Calculated properties

HSE06 (relaxed in HSE06) run on F_O defect in amorphous InGaZnO4, O site with Ga–O = 1.82 Å and In–O = 2.10, 2.11 Å before defect formation (remark: a learned potential made the glass; not checked against measurements; one site in one model; includes a lasting rearrangement of the glass) finished: transition level below conduction band (+1/-1) = -0.82 eV